Computed values

- Au2Gd3In3 [P-62m, No. 189], (11-21) slab: r²SCAN (remark: on the In side of (11−21), O next to Gd, H to Au and Gd) E_a(H2O* dissociation, r2SCAN) 0.37 eV, DFT-r2SCAN transition-state energy for bond cleavage in H2O -0.534 eV
- SrRh6Si4 [P-6m2]: r²SCAN total magnetic moment per atom 0.00 μ_B/atom
- SrSc2O4 [Cmcm]: HSE calculated smallest direct gap 4.58 eV, calculated band gap with SOC 4.46 eV
- simple hexagonal Sn, (0001) slab: r²SCAN specific surface energy 0.48 J/m²; vs expt.: Sn (I41/amd): mean surface energy 0.685 J/m² (solid-vapour, at the melting point)
- AlRh2Si2 [P-3m1, No. 164], (0001) slab: the study of adsorption in HSE06 (starting from r2SCAN's structures) HSE06 adsorption energy of H -0.034 eV
- Cd2S3Zn [Imm2, No. 44]: HSE calculated smallest direct gap 2.37 eV, calculated band gap with SOC 2.35 eV
- CCo8P24 [Pmmm, No. 47], no spin: r²SCAN ρ 4.41 g/cm³, atomisation energy per atom 4.24 eV/atom
- Y3SbO6 [R-3]: HSEsol total magnetic moment per atom 0.00 μ_B/atom